Relaxed structures from a DFT study of a Si vacancy near the interface of Si2N2O on Si(001)

They can include metastable forms and reference structures, such as a clean host or a free molecule. Learned potentials proposed many of the starting structures, and made any amorphous part.

A periodic cell (H8N50O25Si160, charge +1, net moment 1 μB), relaxed in HSE06:
243
Lattice="11.5491 0 0 0 11.5491 0 -0.0578 0.2343 28.0609" pbc="T T T"
O 7.342 7.503 0.099
N 11.284 0.271 0.199
N 3.462 3.39 0.411
Si 9.482 3.927 0.733
Si 6.521 11.511 0.677
Si 5.882 7.649 0.854
Si 1.363 7.825 0.905
Si 9.679 0.138 1.014
Si 1.28 0.435 1.006
Si 5.071 3.724 0.951
Si 10.482 7.828 1.025
Si 2.041 4.088 1.167
Si 5.737 1.805 2.104
Si 9.635 5.877 2.102
Si 5.955 9.66 2.092
Si 1.877 9.875 2.057
Si 5.602 5.73 2.187
Si 9.503 2.11 2.313
Si 9.742 9.7 2.259
Si 1.935 6.045 2.38
Si 1.49 2.265 2.585
Si 7.658 5.802 3.442
Si 3.894 9.789 3.368
Si 3.727 1.928 3.483
Si 7.554 1.955 3.568
Si 11.499 5.83 3.608
Si 7.774 9.604 3.566
Si 0.08 9.828 3.611
Si 3.848 5.971 3.686
Si 11.147 2.338 4.057
Si 3.925 3.898 4.816
Si 7.734 3.892 4.844
Si 3.819 0.06 4.887
Si 7.702 7.685 4.901
Si -0.004 7.818 4.897
Si 3.893 7.93 4.909
Si 7.69 11.56 4.904
Si 11.474 0.167 5.015
Si 9.823 3.662 5.966
Si 1.942 7.82 6.236
Si 5.754 11.595 6.245
Si 1.909 0.054 6.269
Si 5.833 3.923 6.252
Si 9.636 7.69 6.263
Si 5.795 7.801 6.287
Si 9.568 11.51 6.336
Si 2.251 3.896 6.43
Si 9.747 5.644 7.446
Si 1.91 1.949 7.648
Si 9.618 1.941 7.589
Si 5.788 1.992 7.591
Si 5.789 5.83 7.607
Si 1.948 5.876 7.593
Si 9.587 9.595 7.677
Si 1.902 9.698 7.652
Si 5.778 9.712 7.656
Si 7.781 5.733 8.884
Si 0.025 5.75 8.941
Si 3.883 2.024 8.98
Si 7.701 1.99 8.969
Si 11.521 1.975 8.985
Si 3.881 5.787 8.989
Si -0.014 9.661 9.009
Si 3.841 9.703 9
Si 7.677 9.683 9.039
Si 3.845 0.108 10.348
Si 0.014 7.681 10.287
Si 3.838 7.738 10.304
Si 7.711 7.68 10.267
Si -0.005 11.614 10.35
Si 7.696 0.095 10.371
Si 0.014 3.871 10.382
Si 3.828 3.892 10.406
Si 7.698 3.877 10.369
Si 5.772 7.667 11.636
Si 9.634 7.697 11.611
Si 1.924 0.145 11.708
Si 5.756 0.117 11.735
Si 9.63 3.874 11.746
Si 1.928 7.722 11.666
Si 9.631 11.637 11.716
Si 1.906 3.877 11.806
Si 5.766 3.864 11.759
Si 5.725 9.638 12.923
Si 9.642 9.629 12.924
Si 1.918 9.713 12.926
Si 9.589 5.839 13.045
Si 5.762 5.796 13.089
Si 1.932 5.851 13.105
Si 5.739 1.992 13.229
Si 9.67 1.965 13.167
Si 1.9 1.975 13.251
Si 7.682 9.525 14.178
Si 3.799 9.667 14.297
Si 0.014 9.809 14.264
Si 11.503 5.98 14.382
Si 7.744 1.928 14.515
Si 3.866 5.785 14.492
Si 7.687 5.764 14.451
Si -0.022 2.027 14.684
Si 3.805 1.968 14.688
Si 7.664 11.349 15.574
Si 7.602 7.74 15.715
Si 3.782 7.79 15.705
Si -0.018 7.988 15.662
Si 0.003 4.181 15.844
Si 7.818 3.882 15.893
Si 3.809 11.412 15.879
Si 11.445 11.477 15.93
Si 3.812 3.989 16.07
Si 9.553 8.22 16.904
Si 5.854 10.674 16.887
Si 5.656 8.16 17.05
Si 1.857 7.861 17.08
Si 5.897 3.656 17.227
Si 9.367 11.11 17.159
Si 9.731 4.423 17.306
Si 1.801 4.64 17.324
Si 1.839 11.094 17.252
O 9.285 0.988 18.005
N 1.691 6.301 18.025
N 1.912 9.439 17.976
N 9.101 9.585 18.04
N 6.084 2.182 18.256
H 10.049 3.346 18.264
O 5.328 7.244 18.41
O 1.499 3.497 18.48
Si 9.771 6.586 18.463
N 1.952 0.659 18.59
N 6.298 4.675 18.624
Si 6.157 0.487 18.723
N 8.264 7.161 19.089
Si 1.732 2.204 19.42
Si 5.499 5.966 19.422
Si 8.848 1.449 19.487
Si 6.636 3.246 19.507
Si 8.301 8.855 19.476
N 11.022 7.044 19.641
N 4.859 11.208 19.596
Si 3.32 0.342 19.709
Si 1.117 6.555 19.683
Si 1.66 9.452 19.683
N 7.492 0.477 19.877
H 7.905 6.681 19.908
O 6.817 9.394 19.927
N 3.369 2.049 19.971
N 8.241 3.009 19.959
N 4.107 5.128 20.004
O 0.083 9.65 20.022
N 2.107 7.908 20.339
O 10.12 1.165 20.447
N 2.519 10.631 20.606
Si 4.113 3.412 20.668
Si 10.846 8.403 20.718
O 5.704 3.107 20.844
N 1.341 5.311 20.783
O 6.261 6.476 20.826
Si 5.515 10.018 20.752
N 0.805 2.49 20.937
N 9.23 8.805 20.939
Si 2.997 5.474 21.248
N 4.727 8.596 21.433
Si 7.484 0.345 21.595
Si 10.843 2.063 21.592
Si 8.433 3.264 21.673
O 10.043 3.49 21.781
Si 1.337 3.902 21.792
Si 3.076 8.137 21.806
N 3.054 3.88 21.886
N 6.014 11.151 21.994
H 7.697 4.442 22.11
Si 5.902 7.453 22.104
O -0.039 8.198 22.189
Si 2.414 10.788 22.281
N 8.697 10.986 22.35
N 8.033 1.777 22.486
N 3.058 6.588 22.516
Si 8.679 9.302 22.481
O 3.602 0.193 22.724
N 7.163 8.482 22.737
O 1.074 11.438 22.854
N 2.584 9.266 22.985
Si 5.118 0.336 23.23
N 10.745 1.424 23.219
Si 9.127 0.728 23.411
N 5.153 2.043 23.431
H 6.022 2.556 23.43
N 0.794 4.274 23.446
N 5.372 6.398 23.474
H 6.766 8.841 23.604
Si 11.085 8.089 23.749
Si 0.8 1.091 23.907
O 7.933 6.061 23.877
N 9.725 9.146 23.922
N 2.179 2.139 23.987
Si 3.764 5.982 23.996
N 10.517 6.515 23.952
Si 3.849 2.612 24.336
Si 11.303 5.117 24.431
N 3.479 4.324 24.459
Si 6.515 5.989 24.625
Si 2.186 9.368 24.639
Si 1.873 3.697 24.684
Si 9.195 5.96 24.835
N 0.866 8.233 24.846
N 5.378 11.369 24.83
H 1.773 10.707 24.945
N 8.513 11.593 24.918
N 9.862 4.375 25.036
H 5.17 10.431 25.141
O 6.532 4.502 25.269
Si 9.199 10.06 25.287
N 3.188 6.801 25.413
O 0.551 0.725 25.475
O 3.444 9.309 25.738
O 6.426 7.148 25.773
N 0.654 5.554 25.884
Si 1.495 7.005 25.876
N 4.084 2.079 26.019
Si 5.393 0.99 26.081
O 8.077 9.217 26.12
N 6.839 1.972 26.162
O 8.901 6.707 26.248
N 9.776 1.764 26.336
O 10.39 10.518 26.309
Si 8.241 1.008 26.38
N 1.615 3.273 26.359
Si 9.744 3.456 26.461
Si 10.955 0.502 26.561
Si 6.857 3.637 26.622
Si 7.691 7.733 26.601
Si 3.535 7.959 26.648
Si 2.91 2.485 27.195
Si 0.771 4.452 27.267
N 8.354 3.898 27.389
N 1.971 7.701 27.395
O 5.443 11.656 27.461
O 5.76 4.22 27.614
N 10.77 3.998 27.715
O 4.691 8.02 27.741
H 10.003 8.167 27.676
N 8.127 0.348 28.041
O 2.341 1.142 27.961

A periodic cell (H8N50O25Si160, charge +1, net moment 1 μB), relaxed in HSE06:
243
Lattice="11.5491 0 0 0 11.5491 0 -0.0578 0.2343 28.0609" pbc="T T T"
N 8.167 0.197 0.044
O 2.34 1.082 0.119
O 7.329 7.483 0.085
N 11.256 0.342 0.233
N 3.375 3.556 0.409
Si 9.405 4.058 0.676
Si 2.239 4.758 0.71
Si 6.493 11.535 0.717
Si 5.878 7.647 0.858
Si 1.317 7.886 0.87
Si 10.436 7.967 0.948
Si 5.042 3.724 1.038
Si 9.668 0.288 1.092
Si 1.196 0.46 1.131
Si 9.573 6.017 1.984
Si 1.92 9.861 2.043
Si 5.975 9.652 2.104
Si 5.597 1.764 2.168
Si 5.592 5.741 2.213
Si 9.467 2.345 2.336
Si 9.771 9.79 2.285
Si 1.907 6.178 2.431
Si 1.141 1.614 3.288
Si 11.404 5.593 3.421
Si 7.661 5.821 3.442
Si 3.926 9.747 3.392
Si 3.609 1.837 3.628
Si 7.497 2.011 3.556
Si 0.15 9.578 3.6
Si 7.802 9.614 3.569
Si 3.836 5.917 3.719
Si 11.09 3.305 4.006
Si 7.777 0.049 4.863
Si 3.814 3.853 4.877
Si 7.664 3.917 4.875
Si 0.018 7.559 4.867
Si 7.712 7.692 4.904
Si 3.895 7.884 4.931
Si 0.274 11.532 4.872
Si 3.935 11.521 4.973
Si 9.724 3.715 6.036
Si 9.772 11.598 6.146
Si 5.755 3.919 6.239
Si 9.66 7.664 6.243
Si 1.946 3.822 6.266
Si 1.946 7.7 6.257
Si 5.81 7.776 6.299
Si 5.883 11.574 6.274
Si 2.05 11.488 6.364
Si 9.726 5.663 7.491
Si 1.965 1.922 7.629
Si 9.68 1.925 7.562
Si 5.811 1.985 7.591
Si 1.974 5.751 7.593
Si 5.778 5.807 7.622
Si 9.698 9.656 7.55
Si 1.956 9.583 7.69
Si 5.84 9.686 7.666
Si 7.746 1.964 8.938
Si 0.047 5.734 8.938
Si 7.773 5.722 8.899
Si 0.028 1.947 8.965
Si 3.897 1.982 8.976
Si 3.872 5.763 8.999
Si 0.021 9.638 9.001
Si 3.902 9.651 9.02
Si 7.782 9.682 8.974
Si 7.759 7.686 10.244
Si 0.032 7.661 10.285
Si 3.882 7.697 10.323
Si 0.021 11.595 10.339
Si 3.877 11.628 10.344
Si 7.732 11.623 10.345
Si 0.039 3.847 10.369
Si 7.733 3.847 10.359
Si 3.861 3.858 10.402
Si 5.821 7.664 11.632
Si 9.66 7.677 11.614
Si 1.95 0.125 11.701
Si 5.797 3.837 11.749
Si 9.66 3.852 11.74
Si 1.952 7.715 11.661
Si 5.791 11.635 11.722
Si 9.656 11.619 11.705
Si 1.932 3.859 11.795
Si 5.754 9.624 12.927
Si 9.657 9.615 12.92
Si 1.933 9.7 12.928
Si 9.612 5.817 13.042
Si 1.952 5.838 13.093
Si 5.805 5.778 13.074
Si 9.691 1.945 13.161
Si 1.92 1.96 13.243
Si 5.768 1.969 13.218
Si 7.703 9.512 14.185
Si 3.82 9.657 14.29
Si 0.026 9.799 14.262
Si -0.024 5.97 14.377
Si 7.766 1.912 14.513
Si 7.713 5.744 14.454
Si 3.894 5.779 14.471
Si -0.003 2.015 14.68
Si 3.828 1.955 14.676
Si 7.68 11.338 15.578
Si 7.617 7.723 15.714
Si 3.797 7.779 15.695
Si -0.012 7.98 15.661
Si 0.012 4.173 15.842
Si 7.836 3.864 15.897
Si 3.826 11.403 15.872
Si 11.454 11.467 15.93
Si 3.828 3.985 16.054
Si 9.559 8.211 16.91
Si 5.867 10.663 16.885
Si 5.668 8.149 17.042
Si 1.869 7.856 17.07
Si 5.905 3.647 17.221
Si 1.852 11.084 17.238
Si 9.375 11.1 17.166
Si 9.743 4.414 17.315
Si 1.81 4.637 17.312
O 9.285 0.973 18.022
N 1.694 6.3 18.021
N 1.926 9.433 17.974
N 9.101 9.577 18.05
N 6.08 2.173 18.258
H 10.066 3.341 18.278
O 5.335 7.239 18.41
O 1.512 3.489 18.469
Si 9.768 6.584 18.472
N 1.957 0.644 18.583
N 6.299 4.665 18.625
Si 6.153 0.477 18.722
N 8.265 7.16 19.11
Si 1.731 2.19 19.399
Si 5.503 5.961 19.415
Si 8.838 1.433 19.498
Si 6.63 3.236 19.506
Si 8.297 8.856 19.484
N 4.854 11.201 19.6
Si 3.317 0.336 19.709
Si 1.112 6.561 19.669
N 11.019 7.055 19.652
Si 1.659 9.456 19.675
N 7.476 0.472 19.894
H 7.909 6.68 19.929
N 3.363 2.043 19.969
N 8.236 2.998 19.96
N 4.11 5.125 20.002
O 6.814 9.392 19.955
O 0.081 9.662 20.008
N 2.098 7.913 20.344
O 10.098 1.144 20.473
N 2.512 10.631 20.616
Si 4.11 3.407 20.66
Si 10.845 8.423 20.716
O 5.698 3.096 20.848
N 1.339 5.304 20.754
O 6.255 6.474 20.827
Si 5.505 10.022 20.761
N 0.791 2.472 20.912
N 9.229 8.825 20.95
Si 2.988 5.471 21.233
N 4.718 8.598 21.441
Si 7.456 0.357 21.612
Si 10.835 2.055 21.595
Si 8.423 3.265 21.668
Si 1.331 3.887 21.742
O 10.035 3.483 21.782
Si 3.064 8.142 21.808
N 3.045 3.876 21.876
N 5.985 11.161 22.015
H 7.695 4.453 22.093
Si 5.894 7.454 22.097
O -0.038 8.25 22.195
Si 2.397 10.793 22.289
N 8.663 10.998 22.38
N 8.007 1.792 22.501
N 3.03 6.585 22.507
Si 8.663 9.315 22.49
O 3.572 0.212 22.738
N 7.16 8.468 22.749
O 1.052 11.433 22.873
N 2.587 9.272 23.002
N 10.725 1.427 23.233
Si 5.086 0.344 23.253
Si 9.099 0.746 23.429
N 0.761 4.25 23.375
N 5.118 2.051 23.488
H 5.979 2.574 23.471
N 5.35 6.397 23.463
H 6.768 8.806 23.627
Si 11.059 8.12 23.743
Si 0.771 1.086 23.927
O 7.893 6.012 23.887
N 10.471 6.54 23.886
N 9.705 9.172 23.945
N 2.142 2.144 24.006
Si 3.747 5.976 23.971
Si 11.257 5.122 24.303
Si 3.8 2.614 24.376
N 3.433 4.331 24.468
Si 6.474 5.993 24.63
Si 2.167 9.389 24.648
Si 1.819 3.72 24.659
Si 9.177 5.978 24.816
N 0.838 8.26 24.854
N 5.325 11.384 24.86
N 8.489 11.626 24.949
N 9.852 4.393 24.997
H 1.769 10.732 24.951
H 5.159 10.438 25.172
O 6.404 4.524 25.303
Si 9.177 10.093 25.308
N 3.187 6.817 25.381
O 0.525 0.732 25.503
N 0.662 5.547 25.721
Si 1.493 7.004 25.814
O 6.418 7.175 25.754
O 3.379 9.318 25.799
Si 5.35 1.003 26.114
N 4.016 2.082 26.082
O 8.046 9.25 26.134
N 6.798 1.989 26.178
O 8.907 6.751 26.217
N 1.546 3.274 26.349
O 10.36 10.552 26.344
Si 8.213 1.042 26.417
N 9.751 1.802 26.363
Si 9.72 3.493 26.435
Si 10.927 0.534 26.597
Si 6.803 3.651 26.629
Si 7.68 7.754 26.59
Si 3.524 7.938 26.649
Si 0.693 4.524 27.128
Si 2.825 2.531 27.229
N 8.322 3.977 27.316
N 1.967 7.578 27.4
O 5.433 11.66 27.485
H 9.987 8.315 27.594
N 10.743 4.084 27.697
O 5.728 4.153 27.686
O 4.676 7.994 27.743

A periodic cell (H8N50O25Si160), relaxed in HSE06:
243
Lattice="11.5491 0 0 0 11.5491 0 -0.0578 0.2343 28.0609" pbc="T T T"
O 7.369 7.529 0.093
N 11.284 0.24 0.208
N 3.475 3.375 0.434
Si 6.519 11.485 0.682
Si 9.53 3.853 0.803
Si 5.913 7.635 0.864
Si 9.676 0.047 1.012
Si 1.278 0.421 1.024
Si 5.091 3.706 0.969
Si 1.41 7.789 0.961
Si 2.06 4.074 1.204
Si 10.564 7.632 1.205
Si 5.712 1.772 2.107
Si 5.957 9.643 2.104
Si 1.889 9.86 2.072
Si 5.725 5.707 2.181
Si 9.747 9.594 2.247
Si 9.468 1.999 2.315
Si 9.882 5.655 2.396
Si 2.058 6.034 2.42
Si 1.455 2.248 2.608
Si 3.901 9.8 3.385
Si 3.704 1.964 3.493
Si 7.754 5.732 3.499
Si 7.517 1.915 3.572
Si 7.782 9.563 3.57
Si 0.078 9.746 3.611
Si 3.989 5.979 3.677
Si 0.34 5.59 3.975
Si 11.072 2.248 4.055
Si 3.858 3.943 4.831
Si 3.792 0.086 4.884
Si 7.662 3.831 4.886
Si 7.731 7.652 4.914
Si 3.92 7.94 4.914
Si 7.669 11.524 4.907
Si 11.447 0.092 5.002
Si 0.075 7.764 4.952
Si 1.762 4.214 5.903
Si 9.75 3.578 5.955
Si 5.746 3.915 6.247
Si 5.728 11.599 6.245
Si 1.873 0.15 6.261
Si 9.668 7.656 6.268
Si 5.816 7.8 6.295
Si 1.991 7.898 6.296
Si 9.546 11.478 6.34
Si 1.79 2.206 7.41
Si 9.747 5.6 7.429
Si 1.979 5.894 7.542
Si 9.561 1.907 7.603
Si 5.725 1.999 7.591
Si 5.781 5.825 7.605
Si 9.587 9.569 7.678
Si 5.772 9.719 7.657
Si 1.915 9.8 7.658
Si 11.515 2.013 8.912
Si 3.738 2.103 8.855
Si 7.776 5.727 8.87
Si 0.046 5.77 8.896
Si 7.641 1.987 8.965
Si 3.856 5.819 8.962
Si -0.01 9.684 9.002
Si 3.839 9.746 9.008
Si 7.673 9.684 9.036
Si -0.007 0.109 10.309
Si 3.799 0.194 10.283
Si 0.003 3.892 10.344
Si 0.009 7.692 10.264
Si 7.7 7.678 10.258
Si 3.828 7.758 10.285
Si 7.673 0.102 10.366
Si 3.809 3.914 10.366
Si 7.683 3.879 10.361
Si 1.919 7.737 11.65
Si 5.754 7.689 11.623
Si 9.629 7.715 11.594
Si 9.627 0.118 11.687
Si 1.909 0.166 11.686
Si 5.712 0.154 11.697
Si 5.74 3.877 11.733
Si 9.626 3.89 11.724
Si 1.893 3.893 11.777
Si 1.907 9.731 12.908
Si 5.703 9.671 12.896
Si 9.637 9.655 12.901
Si 9.582 5.854 13.029
Si 5.745 5.809 13.069
Si 1.921 5.863 13.087
Si 1.891 1.994 13.232
Si 5.727 2.011 13.212
Si 9.665 1.985 13.151
Si 7.667 9.56 14.151
Si 3.787 9.681 14.285
Si 0.007 9.823 14.251
Si 7.674 5.782 14.431
Si 11.496 5.992 14.371
Si 7.735 1.946 14.499
Si 3.854 5.796 14.48
Si -0.027 2.039 14.671
Si 3.795 1.981 14.675
Si 7.659 11.369 15.567
Si 3.774 7.802 15.695
Si 7.595 7.765 15.689
Si -0.023 8.002 15.652
Si 0.001 4.192 15.835
Si 7.81 3.901 15.878
Si 3.801 11.425 15.872
Si 11.443 11.489 15.924
Si 3.808 3.998 16.062
Si 9.545 8.232 16.891
Si 5.849 10.687 16.879
Si 5.652 8.17 17.038
Si 1.852 7.869 17.076
Si 5.895 3.664 17.221
Si 9.363 11.121 17.151
Si 9.726 4.436 17.292
Si 1.799 4.645 17.319
Si 1.835 11.102 17.252
O 9.285 0.996 18.005
N 1.691 6.306 18.025
N 1.91 9.446 17.981
N 9.097 9.595 18.036
N 6.085 2.189 18.256
H 10.034 3.361 18.256
O 5.333 7.252 18.405
O 1.5 3.503 18.481
Si 9.771 6.597 18.451
N 1.95 0.662 18.598
N 6.297 4.682 18.623
Si 6.156 0.491 18.721
N 8.266 7.169 19.086
Si 1.733 2.212 19.423
Si 5.5 5.975 19.418
Si 8.848 1.455 19.487
Si 6.636 3.253 19.504
Si 8.304 8.862 19.473
N 11.024 7.049 19.635
N 4.86 11.213 19.602
Si 3.319 0.345 19.715
Si 1.12 6.557 19.682
Si 1.664 9.455 19.688
N 7.493 0.481 19.877
H 7.911 6.687 19.905
O 6.821 9.398 19.934
N 3.37 2.054 19.975
N 8.24 3.014 19.962
N 4.108 5.136 20.006
O 0.088 9.651 20.035
N 2.113 7.91 20.345
O 10.122 1.174 20.447
N 2.523 10.633 20.616
Si 4.115 3.418 20.67
Si 10.85 8.4 20.72
O 5.705 3.114 20.844
N 1.343 5.318 20.792
O 6.262 6.481 20.826
Si 5.518 10.021 20.756
N 0.808 2.497 20.942
N 9.234 8.806 20.937
Si 2.999 5.48 21.252
N 4.733 8.599 21.442
Si 7.489 0.346 21.596
Si 10.846 2.069 21.595
Si 8.433 3.265 21.675
O 10.042 3.494 21.786
Si 1.34 3.907 21.803
Si 3.081 8.139 21.814
N 3.058 3.886 21.889
N 6.019 11.153 21.998
H 7.695 4.44 22.115
Si 5.907 7.451 22.111
O -0.036 8.183 22.191
Si 2.42 10.787 22.293
N 8.703 10.986 22.349
N 8.037 1.776 22.488
N 3.067 6.59 22.524
Si 8.687 9.302 22.481
O 3.609 0.192 22.732
N 7.172 8.477 22.743
O 1.081 11.438 22.867
N 2.59 9.264 22.997
Si 5.125 0.337 23.237
N 10.751 1.425 23.22
Si 9.133 0.728 23.413
N 5.156 2.046 23.436
H 6.027 2.554 23.455
N 0.801 4.273 23.461
N 5.381 6.389 23.482
H 6.79 8.815 23.625
Si 11.094 8.079 23.755
Si 0.804 1.093 23.917
O 7.943 6.055 23.875
N 9.738 9.143 23.918
N 2.185 2.139 23.998
Si 3.771 5.979 24.006
N 10.527 6.505 23.962
Si 3.854 2.607 24.353
N 3.489 4.321 24.467
Si 11.311 5.11 24.455
Si 6.529 5.982 24.634
Si 1.881 3.697 24.704
Si 2.194 9.358 24.657
Si 9.201 5.952 24.84
N 5.391 11.372 24.834
N 0.873 8.223 24.859
N 8.525 11.593 24.917
H 1.779 10.697 24.959
N 9.868 4.371 25.063
H 5.195 10.431 25.145
O 6.569 4.502 25.292
Si 9.212 10.06 25.283
N 3.194 6.796 25.422
O 0.551 0.726 25.482
O 6.436 7.152 25.77
O 3.447 9.298 25.762
N 0.663 5.544 25.903
Si 1.501 6.997 25.899
N 4.09 2.069 26.031
Si 5.403 0.986 26.094
O 8.089 9.218 26.109
N 6.851 1.968 26.179
O 8.908 6.716 26.241
O 10.401 10.509 26.308
Si 8.249 0.995 26.391
N 9.779 1.759 26.351
N 1.633 3.273 26.377
Si 9.751 3.453 26.494
Si 10.96 0.496 26.575
Si 7.699 7.74 26.598
Si 6.881 3.633 26.653
Si 3.543 7.943 26.672
Si 2.92 2.476 27.219
Si 0.79 4.446 27.298
N 8.372 3.897 27.439
N 1.982 7.677 27.422
O 5.444 11.636 27.459
O 5.753 4.202 27.612
N 10.792 3.972 27.74
O 4.707 7.985 27.755
H 10.033 7.702 27.878
N 8.125 0.301 28.03
O 2.336 1.133 27.971

A periodic cell (H8N50O25Si160, charge -1, net moment 1 μB), relaxed in HSE06:
243
Lattice="11.5491 0 0 0 11.5491 0 -0.0578 0.2343 28.0609" pbc="T T T"
O 7.347 7.514 0.099
N 11.282 0.267 0.208
N 3.463 3.399 0.423
Si 6.512 11.508 0.694
Si 9.499 3.911 0.78
Si 5.888 7.645 0.872
Si 1.369 7.81 0.94
Si 9.672 0.116 1.032
Si 1.278 0.44 1.034
Si 5.076 3.725 0.97
Si 10.5 7.762 1.083
Si 2.043 4.093 1.204
Si 5.712 1.795 2.116
Si 5.951 9.656 2.109
Si 1.874 9.872 2.068
Si 5.637 5.726 2.199
Si 9.762 5.803 2.227
Si 9.493 2.075 2.33
Si 9.748 9.667 2.264
Si 1.931 6.048 2.425
Si 1.461 2.269 2.616
Si 3.888 9.792 3.386
Si 3.708 1.966 3.507
Si 7.701 5.77 3.455
Si 7.532 1.947 3.569
Si 7.779 9.59 3.574
Si 0.08 9.798 3.629
Si 3.875 5.954 3.685
Si 0.09 5.626 3.838
Si 11.114 2.336 4.09
Si 3.793 0.076 4.887
Si 3.84 3.919 4.878
Si 7.694 3.871 4.872
Si 7.715 7.666 4.905
Si 0.036 7.768 4.883
Si 3.889 7.92 4.91
Si 7.678 11.551 4.907
Si 11.468 0.153 5.005
Si 9.799 3.622 5.926
Si 1.779 4.003 6.021
Si 5.737 0.053 6.243
Si 5.772 3.922 6.227
Si 9.665 7.671 6.248
Si 1.89 0.113 6.287
Si 1.949 7.818 6.266
Si 5.798 7.792 6.283
Si 9.563 11.501 6.334
Si 9.764 5.614 7.417
Si 1.897 2.118 7.517
Si 1.988 5.805 7.523
Si 9.6 1.937 7.585
Si 5.759 2.003 7.589
Si 5.786 5.819 7.603
Si 1.911 9.729 7.636
Si 5.774 9.711 7.646
Si 9.592 9.58 7.664
Si -0.001 1.988 8.923
Si 3.811 2.042 8.92
Si 7.79 5.728 8.858
Si 0.063 5.755 8.889
Si 7.68 1.987 8.955
Si 3.856 5.803 8.958
Si -0.005 9.668 8.995
Si 3.84 9.715 8.998
Si 7.679 9.679 9.025
Si 0.002 0.089 10.315
Si 3.84 0.143 10.315
Si 0.016 3.877 10.341
Si 0.02 7.675 10.258
Si 3.845 7.736 10.286
Si 7.712 7.673 10.251
Si 7.69 0.097 10.359
Si 3.833 3.899 10.373
Si 7.699 3.877 10.354
Si 1.931 7.728 11.646
Si 5.771 7.679 11.625
Si 9.641 7.702 11.59
Si 1.926 0.149 11.688
Si 5.744 0.122 11.717
Si 9.638 0.098 11.69
Si 5.76 3.87 11.737
Si 9.639 3.879 11.721
Si 1.908 3.883 11.775
Si 5.728 9.648 12.914
Si 9.646 9.638 12.904
Si 1.918 9.718 12.911
Si 9.593 5.843 13.027
Si 9.674 1.972 13.148
Si 5.762 5.8 13.073
Si 1.932 5.854 13.085
Si 1.902 1.983 13.229
Si 5.742 1.999 13.211
Si 7.686 9.538 14.166
Si 3.799 9.672 14.287
Si 0.016 9.812 14.253
Si 7.688 5.771 14.436
Si 11.506 5.984 14.369
Si 7.747 1.935 14.5
Si 3.865 5.79 14.478
Si -0.018 2.031 14.668
Si 3.807 1.973 14.673
Si 7.669 11.358 15.569
Si 7.606 7.748 15.701
Si 3.783 7.794 15.698
Si -0.017 7.993 15.654
Si 0.007 4.185 15.835
Si 7.819 3.89 15.881
Si 3.81 11.419 15.871
Si 11.449 11.482 15.922
Si 3.815 3.994 16.061
Si 9.554 8.225 16.898
Si 5.856 10.68 16.879
Si 5.659 8.163 17.04
Si 1.858 7.865 17.075
Si 5.9 3.661 17.22
Si 1.841 11.1 17.249
Si 9.37 11.116 17.153
Si 9.733 4.43 17.297
Si 1.803 4.641 17.318
O 9.29 0.991 18.009
N 1.693 6.303 18.027
N 1.915 9.444 17.98
N 9.102 9.591 18.042
N 6.087 2.185 18.257
H 10.045 3.359 18.264
O 5.334 7.249 18.41
O 1.504 3.501 18.483
Si 9.773 6.592 18.457
N 1.954 0.662 18.595
N 6.3 4.679 18.625
Si 6.159 0.488 18.72
N 8.269 7.166 19.093
Si 1.735 2.21 19.423
Si 5.503 5.971 19.421
Si 8.85 1.451 19.489
Si 6.637 3.25 19.504
Si 8.306 8.861 19.476
N 11.025 7.047 19.642
N 4.862 11.212 19.602
Si 3.321 0.345 19.713
Si 1.121 6.556 19.682
Si 1.664 9.454 19.685
N 7.493 0.479 19.88
H 7.912 6.687 19.913
O 6.823 9.398 19.941
N 3.371 2.052 19.978
N 8.241 3.01 19.962
N 4.111 5.133 20.009
O 0.089 9.65 20.032
N 2.112 7.911 20.343
O 10.123 1.171 20.451
N 2.521 10.633 20.612
Si 4.116 3.416 20.674
Si 10.85 8.402 20.722
O 5.707 3.111 20.844
N 1.344 5.316 20.789
O 6.262 6.481 20.828
Si 5.519 10.024 20.76
N 0.807 2.496 20.942
N 9.235 8.81 20.94
Si 3 5.478 21.252
N 4.732 8.601 21.441
Si 7.487 0.348 21.6
Si 10.846 2.067 21.599
Si 8.433 3.264 21.675
O 10.042 3.493 21.784
Si 1.34 3.905 21.804
Si 3.079 8.141 21.812
N 3.057 3.885 21.889
N 6.016 11.157 22.001
H 7.697 4.443 22.11
Si 5.906 7.453 22.112
O -0.038 8.189 22.193
Si 2.415 10.791 22.289
N 8.702 10.99 22.351
N 8.034 1.779 22.491
N 3.065 6.592 22.52
Si 8.685 9.306 22.485
O 3.605 0.196 22.722
N 7.174 8.474 22.745
O 1.078 11.447 22.861
N 2.584 9.268 22.99
Si 5.118 0.344 23.238
N 10.746 1.426 23.222
Si 9.127 0.729 23.422
N 5.145 2.054 23.431
H 6.02 2.555 23.473
N 0.795 4.277 23.453
N 5.377 6.396 23.48
H 6.808 8.784 23.644
Si 11.087 8.083 23.757
Si 0.801 1.097 23.921
O 7.936 6.05 23.876
N 9.732 9.149 23.921
N 2.177 2.147 23.995
Si 3.767 5.986 24.007
N 10.517 6.511 23.959
Si 3.846 2.614 24.357
Si 11.306 5.116 24.447
N 3.48 4.329 24.465
Si 6.521 5.984 24.635
Si 1.871 3.707 24.707
Si 2.186 9.362 24.65
Si 9.195 5.95 24.842
N 5.376 11.379 24.835
N 0.869 8.226 24.851
H 1.766 10.701 24.948
N 8.511 11.593 24.92
N 9.865 4.371 25.048
H 5.184 10.437 25.145
O 6.54 4.501 25.28
Si 9.204 10.064 25.291
N 3.193 6.809 25.415
O 0.548 0.726 25.482
O 3.443 9.309 25.746
O 6.435 7.154 25.768
N 0.666 5.545 25.888
Si 1.5 7.002 25.894
N 4.081 2.079 26.031
Si 5.393 0.993 26.099
O 8.081 9.213 26.109
N 6.84 1.973 26.165
O 8.899 6.706 26.246
N 9.774 1.763 26.335
O 10.396 10.519 26.305
Si 8.24 1.005 26.397
N 1.619 3.275 26.372
Si 9.743 3.456 26.484
Si 10.956 0.505 26.581
Si 6.864 3.637 26.645
Si 7.695 7.734 26.611
Si 3.534 7.961 26.667
Si 2.911 2.49 27.224
Si 0.778 4.449 27.297
N 8.357 3.901 27.409
N 1.975 7.696 27.406
O 5.442 11.647 27.463
O 5.748 4.211 27.613
N 10.774 3.992 27.724
O 4.705 8.02 27.739
H 10.011 8.074 27.731
N 8.121 0.334 28.038
O 2.334 1.144 27.97
